At the HISS + transition-state theory with a kT/h prefactor level, a regular near-interface Si–Si bond in SiO2/Si0.75Ge0.25(001) (Si0.75Ge0.25 pseudomorphic to Si) (1.5 Å into the Si0.75Ge0.25 from interface 1, total charge +1, reaction: Si-H-Si → Si-Si + H on a nearby anion) (remark: one path at one site in one model; not checked against measurements) shows an order of magnitude, log10(k/s⁻¹), of the forward rate with zero-point vibrational energy correction at 125 °C of -11.8, an order of magnitude, log10(k/s⁻¹), of the forward rate with zero-point vibrational energy correction at 400 °C of -1.5, a log10 k_−1 (k_−1 in s⁻¹, reverse step, ZPE-corrected) at 125 °C of -7.5 and a log10 k_−1 (k_−1 in s⁻¹, reverse step, ZPE-corrected) at 400 °C of 1.0.